Computed values

Formula & Symmetry & System & Theory & Remark & Result \\
\hline
ordered Cs₁.₅KNa₀.₅As & C2/m, No. 12 & - & r2SCAN & - & volumetric mass density 2.871 g/cm³; average nearest-neighbor distance 3.269 Å; a 11.34 Å; b lattice parameter 7.358 Å; c 9.817 Å; β (conventional cell) 113.4 deg \\
BaPt₂Sb₂ & C2/m, No. 12 & - & vdW-DF2 & doubtful: it includes the strain energy of another functional's geometry & ΔHf -0.7 eV atom⁻¹ \\
La₃CSb & P6₃/mmc, No. 194 & - & r2SCAN & - & ΔHf -0.8 eV atom⁻¹ \\
Si5GeSn4 & I-4m2 & neutral Si-on-Sn antisite (site 1 of 2), 30-atom cell, from the pure elements & PBEsol & - & energy of formation -0.1 eV \\
MgZrTa2O8 & P2 & P substituting for O (site 2 of 4), 1 in 16 & PBEsol & doubtful: differences from other cells or methods may come from unequal k-meshes, smearings or other settings & largest local magnetic moment (spin contribution) 0.362 μ_B \\
Mn5Si3-type Zr5Si3 & P63/mcm & As substituting for Si, 1 in 12 & r2SCAN+rVV10+SOC & doubtful: it includes the strain energy of another functional's geometry & substitution energy -0.8 eV \\
W2Mo3S2Se8 & Cm & - & r2SCAN+D3(BJ) & - & mean spacing of neighbouring layers 6.470 Å \\
Ba₃AlO₅ & I4/mcm, No. 140 & Cd dopant on an Al site (Cd_Al), substitution level 1/8 & vdW-DF-cx & - & electronic density of states near the Fermi level (within about 0.4 eV) 0.876 states/eV per atom \\